First-principles data

gallium mononitride, substitutional F on the N site paired with substitutional Cd on the Ga site, Cs geometry, charge q = +1 by DFT-r2SCAN → mean distance from F to 3 Ga neighbours (for the defect's F) 2.130 Å, net spin moment 0 μB